Computed values

We ran r2SCAN on O vacancy with added H near the amorphous SiO2/amorphous InGaZnO4 interface (model 2) (2.3 Å from interface 1 on the amorphous InGaZnO4 side) (remark: one site in one model; the defect moves or rebonds away from this site; an unsure charge correction; a lower structure may be missing; the passivant doesn't stay bonded at the defect; a nearby site is lower; a lower state of another sort isn't counted; includes a wider rearrangement of the stack; not checked against measurements) and found that its binding energy (positive if bound) relative to a free H atom (Fermi level at the VBM of amorphous InGaZnO4) is 4.33 eV, its binding energy (positive if bound) relative to a free H atom (Fermi level at mid-gap of amorphous InGaZnO4) is 3.58 eV and its binding energy (positive if bound) relative to a free H atom (Fermi level at the CBM of amorphous InGaZnO4) is 2.82 eV.
We ran HISS on the near-interfacial N-on-O defect (H added) in Al2O3 (amorphous) on In2O3(001) (bixbyite) (0.1 Å from interface 1, on the bixbyite In2O3 side) (remark: one site in one model; includes a wider rearrangement of the stack; not checked against measurements) and found that its binding energy (positive if bound) relative to a free H atom (Fermi level at mid-gap of bixbyite In2O3) is 4.15 eV.